Simulation summary

crystal & case & theory & remark & log10 of the rate constant from the adsorbed state in s⁻¹ at 250 °C \\
\hline
amorphous HfO2 with 6.7 OH per nm² & reaction O-H* + HfCpCl3 → O-Hf(C5H5)Cl2* + HCl (HfCpCl3 = trichloro(cyclopentadienyl)hafnium) at a full inhibitor layer of acetylacetone (enol) (bound by Hacac + OH* → C5H7O2* + H2O; 3.3 per nm²), 1.19 nm² cell, gas at 10 Pa & transition-state theory on rev-vdW-DF2//r2SCAN+rVV10 & not checked against measurements; a surface atom is drawn up, over an unknown barrier; an unconfirmed saddle; one patch of a glass that a learned potential made; with estimated vibrations & -7.1 \\
low-cristobalite SiO$_{2}$(101) carrying 4.9 surface-bound Cl per nm² & reaction MoOCl4 → MoOCl4* (with its Mo=O added across a bond of the surface's Si, which opens), 1.63 nm² supercell, gas pressure 10 Pa & transition-state theory on rev-vdW-DF2//r2SCAN+rVV10 & this method missed its lab check on sticking probabilities; with estimated vibrations & -9.9 \\
amorphous Al$_{2}$O$_{3}$ with 7.2 OH per nm² after the reaction O-H* + Ru(C$_{6}$H$_{6}$)(chd) → O-Ru(C$_{6}$H$_{6}$)(chd·H)* & reaction Ru(C6H6)(chd·H)* + H2 → RuH(C6H6)* + chd·H2, 1.11 nm² supercell, gas pressure 10 Pa & transition-state theory on HSE06-D3(BJ)//r2SCAN+rVV10 & not checked against measurements; a higher saddle may lie on the way; a lower path may exist; one patch of a glass that a learned potential made; the slab has a lower form & 4.4 \\
TiN (100), bare & reaction Ru(tmm)(CO)3 → Ru(tmm)(CO)2* + CO* (Ru(tmm)(CO)3 = tricarbonyl(trimethylenemethane)ruthenium) at a full inhibitor layer of octylphosphonic acid (bound by OctPO3H2 → PC8H18O3* + ½ H2; 5.0 per nm²), 1.78 nm² supercell, gas pressure 10 Pa & transition-state theory on rev-vdW-DF2//r2SCAN+rVV10 & not checked against measurements; from a constrained structure, not a true saddle; with estimated vibrations & -42.9 \\
clean ruthenium (0001) surface & reaction HfCp2Me2 → Hf(C5H5)Me2* + C5H5* (HfCp2Me2 = bis(cyclopentadienyl)dimethylhafnium) at a full inhibitor layer of acetic acid (bound by AcOH → C2H3O2* + ½ H2; 7.6 per nm²), 1.57 nm² supercell, gas pressure 10 Pa & transition-state theory on rev-vdW-DF2//r2SCAN+rVV10 & not checked against measurements; a structure isn't fully relaxed; a surface atom is drawn up, over an unknown barrier; from a constrained structure, not a true saddle; the inhibitors move aside, over an unknown barrier; the top may be a constrained point on the way into the layer; with estimated vibrations & -52.0 \\
clean tungsten (110) surface & reaction [C6H5S]* + HfCl4 → Cl* + [C6H5S]HfCl3* at a full inhibitor layer of benzenethiol (bound by PhSH → C6H5S* + ½ H2; 2.0 per nm²), less one molecule per cell,, 1.48 nm² supercell, gas pressure 10 Pa & transition-state theory on rev-vdW-DF2//r2SCAN+rVV10 & not checked against measurements; a higher saddle may lie on the way; with estimated vibrations & 4.9 \\
bare Cu(111) & reaction Si(OH)(OtBu)3 → C12H27O4Si* + H* (by C-H scission; Si(OH)(OtBu)3 = tris(tert-butoxy)(hydroxy)silane), 1.48 nm² cell, gas at 10 Pa & transition-state theory on rev-vdW-DF2//r2SCAN+rVV10 & this method missed its lab check on sticking probabilities; with estimated vibrations & -0.4 \\